Compound; Case; Method; Remark; Result
gaseous Sc(OAc)3; name: tris(acetato)scandium; ωB97X-D3(BJ); -; ZPVE 4.220 eV
reaction of Cu(iPr-amd) with O in the gas phase to form Cu(CH3CH(CH2)NC(CH3)NCH(CH3)CH3) + OH; iPr-amd: N,N'-diisopropylacetamidinate; transition-state theory with Eckart tunneling on r2SCAN-D4//ωB97X-D3(BJ); "not checked against measurements; in ωB97M-V at 300 °C it's limited by collisions, so only an upper bound; overstated, as the saddle lies below the reactants; the pair may be trapped as a complex"; "log₁₀ of the second-order rate constant (cm³ molecule⁻¹ s⁻¹) in the infinite-pressure limit at 100 °C -9.2; log₁₀ of the second-order rate constant (cm³ molecule⁻¹ s⁻¹) in the infinite-pressure limit at 200 °C -9.2; log₁₀ of the second-order rate constant (cm³ molecule⁻¹ s⁻¹) in the infinite-pressure limit at 300 °C -9.1; log₁₀ of the second-order rate constant (cm³ molecule⁻¹ s⁻¹) in the infinite-pressure limit at 400 °C -9.1"
bilayer of GaSe-type Ga2SSe (S-Ga-Ga-Se from the bottom) on GaS in AbbA CaaC stacking; stacking listed bottom to top, anions in uppercase, layers strained to a common in-plane lattice constant; r2SCAN+rVV10; not checked against measurements; "E_rel (reference: AbbA BccB stacking) 0.19 meV per unit cell; spacing of the atomic planes bounding the van der Waals gap 3.178 Å; out-of-plane potential difference (top minus bottom, in vacuum) 222.7 mV; rigid-layer shear mode frequency 15.6 cm^-1; interlayer breathing mode frequency in the rigid-layer approximation 28.4 cm^-1; electron transfer from the bottom layer to the top layer -0.49 ×10¹² cm⁻²"
a-In–Ga–Zn–O with cation ratio In:Ga:Zn = 2:2:1; "Ga atom (bonded to 4 O; 2.67 Å from the defect) at interstitial H (charge -1; as a hydroxyl; nearest metals In at 2.6 Å, Ga at 2.7 Å, In at 2.8 Å, Ga at 2.8 Å and In at 2.8 Å)"; r2SCAN; "such values missed their lab check; a learned potential made the glass; metals trap two of the electrons, and in HSE06 such forms are almost never as stable as charge +1; includes a lasting rearrangement of the glass"; "NQCC C_Q for Ga-71 15.2 MHz; electric-field-gradient (EFG) asymmetry η 0.36"